Calculations on a (111)-oriented surface of Al2Ti3O (P4_132) with r2SCAN yield a specific surface energy of 2.0 J/m^2.
Calculations on the (101) surface of PtSi2 (Pnnm) with r2SCAN yield a specific surface energy of 0.9 J/m^2.
Calculations on the (100) surface of HfTaV4 (F-43m) with r2SCAN yield a specific surface energy of 2.5 J/m^2.
With r2SCAN+U, we obtain for a (131)-oriented surface of MnNi3Na6Sb2O12 (P2) a specific surface energy of 0.9 J/m^2.
With r2SCAN, we obtain for a (021)-oriented surface of AgSi15C16 (Cm) a specific surface energy of 2.5 J/m^2.
Calculations on a (321)-oriented surface of A15 W with r2SCAN yield a specific surface energy of 3.9 J/m^2. Experimentally, W (Im-3m) has a mean surface energy of 2.8 J/m² (solid-vapor surface).
Calculations on a (21-30)-oriented surface of Al3ReY2 (P6_3/mmc) with r2SCAN+rVV10 yield a specific surface energy of 1.7 J/m^2.
Calculations on a (101)-oriented surface of Ir17La27Si (P1) with r2SCAN yield a specific surface energy of 0.8 J/m^2.
Calculations on a (10-11)-oriented surface of Sc2AsSe (P6_3/mmc) with PBEsol yield a specific surface energy of 1.1 J/m^2.
With r2SCAN, we obtain for the (310) surface of Ag4In3 (I4/mmm) a specific surface energy of 0.6 J/m^2.
With r2SCAN+rVV10, we obtain for the (213) surface of CdSnSb2 (I-42d) a specific surface energy of 0.6 J/m^2.
With r2SCAN+rVV10, we obtain for a (012)-oriented surface of CdSiAsP (I2_12_12_1) a specific surface energy of 0.9 J/m^2.